Simulation summary

compound & space group & theory & ΔH_f [eV/atom] \\
\hline
monoclinic Cu₆Pd₂Sn₃ intermetallic & C2/m & r2SCAN & -0.08 \\